When scheelite-type KTcO₄(001) surface (6.3 Å film) is calculated with PBEsol, the ionization potential is 7.59 eV.